DFT results

DFT (r2SCAN) gives SrMgPdZn₂ intermetallic (space group Imm2, orthorhombic) a Pd 4d orbital occupancy per atom of 9.7, a normalized first moment of the occupied Pd 4d projected density of states about EF of -3.10 eV, a Zn 3d orbital occupancy per atom of 10 and a normalized first moment of the occupied Zn 3d projected density of states about EF of -7.37 eV. r2SCAN+rVV10 predicts that potassium silver uranium selenide (K₂AgU₂Se₆) (space group C2/m, monoclinic) has a mean K Bader volume of 22.0 Å^3, a mean Ag Bader volume of 21.2 Å^3, a mean U Bader volume of 20.1 Å^3 and a mean Se Bader volume of 37.0 Å^3. r2SCAN shifted to the HSE06 gap gives barium zinc fluoride (Ba₂Zn₃F₁₀) (space group C2/m, monoclinic) a long-wavelength index of refraction of 1.53, an ion-clamped dielectric constant of 2.35, a refractive index at a wavelength of 589 nm of 1.54, a Δn (long-wavelength limit) of 0.007, a Δn at 589 nm of 0.007 and an Abbe number (νd) of 93. DFT (r2SCAN) predicts that MgRhIrIn intermetallic (space group F-43m, cubic) has an In 5p orbital occupancy per atom of 2.4 and a normalized first moment of the occupied In 5p projected density of states about EF of -3.52 eV.